{"compound": "α-elemental tin", "method": "MS2", "density of states within about 0.2 eV of the Fermi level [states/eV per atom]": 0.041}
{"compound": "PtCu", "space_group": "P63/mmc", "method": "r²SCAN", "density of states within about 0.2 eV of the Fermi level [states/eV per atom]": 1.165, "mean Fermi velocity [10⁵ m/s]": 2.763, "Drude plasma energy (mean over directions) [eV]": 5.342, "Drude plasma energy (in the basal plane) [eV]": 5.010, "Drude plasma energy (along c) [eV]": 5.951, "resistivity times mean free path, ρλ (mean over directions) [10⁻¹⁶ Ω m²]": 7.684}
{"compound": "Ga2NP", "space_group": "R3m", "system": "constrained to the Al2NP lattice", "method": "GGA-PBE", "density of states within about 0.2 eV of the Fermi level [states/eV per atom]": 0.078}
{"compound": "Ti2AlC MAX phase", "space_group": "P63/mmc", "system": "+2% biaxial strain parallel to (0001)", "method": "r²SCAN", "density of states within about 0.2 eV of the Fermi level [states/eV per atom]": 0.318, "energy relative to the unstrained cell [meV/atom]": 12.01, "mean in-plane stress, positive in tension [GPa]": 6.740}